Computed values

| Crystal | Theory | Calculated VBM–CBM gap [eV] | measured |
|---|---|---|---|
| perovskite yttrium scandate | r2SCAN | 5.06 | YScO3 (phase not stated): band gap 5.8 eV (film, co-sputtered on Ge) |